Formula & Space group & Functional & Formation energy per atom [eV/atom] \\
\hline
VTaAl$_6$ & P4/mmm & MS-PBEl & -0.30 \\